{"compound": "Tl2LuF5", "space_group": "Cmcm", "method": "r²SCAN", "density [g/cm³]": 7.89, "energy above competing phases [meV/atom]": 36, "cohesive energy [eV/atom]": 4.73}
{"compound": "LiMn4Ga8", "space_group": "I4/mmm", "method": "r²SCAN", "density [g/cm³]": 6.53, "energy above competing phases [meV/atom]": 48, "cohesive energy [eV/atom]": 3.04, "states at Fermi level [per eV per atom]": 0.33}
{"compound": "CdFeF6", "space_group": "C2", "method": "r2SCAN+U", "formation energy [eV per atom]": -2.24}
{"compound": "AgSbI6", "space_group": "P-31c", "method": "r2SCAN+rVV10", "density [g/cm³]": 5.61, "energy above competing phases [meV/atom]": 108, "cohesive energy [eV/atom]": 1.98, "states at Fermi level [per eV per atom]": 0.59}